Task: estimate the r2SCAN result for KGeAs in R3m, #160.
Answer: ΔHf -0.40 eV/atom

Task: estimate the PBEsol result for Pt3ZnGa2 in P4/mmm, #123.
Answer: ΔHf -0.53 eV/atom

Q: What does r2SCAN give for LaRu2P2 in I4/mmm, #139 (remark: doubtful)?
A: The ΔHf is -1.16 eV/atom.

Task: estimate the SCAN result for Ta2SiGe3 in C2, #5 (remark: doubtful: it includes the strain energy of another functional's geometry).
Answer: ΔHf -0.21 eV/atom

Task: estimate the MACE-MPA-0 (machine-learned potential) result for KLiAl2Si2 in P4mm, #99.
Answer: ΔHf -0.07 eV/atom

Task: estimate the HSE06 result for AgPdSn in R-3m, #166 (remark: doubtful: it includes the strain energy of another functional's geometry).
Answer: ΔHf -0.30 eV/atom

Task: estimate the r2SCAN+rVV10 result for CdAlAsS in R3m (remark: doubtful: it includes the strain energy of another functional's geometry).
Answer: ΔHf -0.75 eV/atom

Q: What does PBEsol give for Sc3Pd2Al3Si in P-62m, #189?
A: The ΔHf is -0.76 eV/atom.

Task: estimate the optB86b-vdW result for Ag2HfZn3 in P4/mmm, #123 (remark: doubtful: it includes the strain energy of another functional's geometry).
Answer: ΔHf -0.11 eV/atom

Q: What does PBEsol give for ZrTi2CuN in P4/mmm, #123?
A: The ΔHf is -0.85 eV/atom.

Task: estimate the optB88-vdW result for SnHfSSe3 in P3m1, #156.
Answer: ΔHf -0.90 eV/atom

Task: estimate the HSE06 result for MgZn2Te3 in P3m1, #156.
Answer: ΔHf -0.74 eV/atom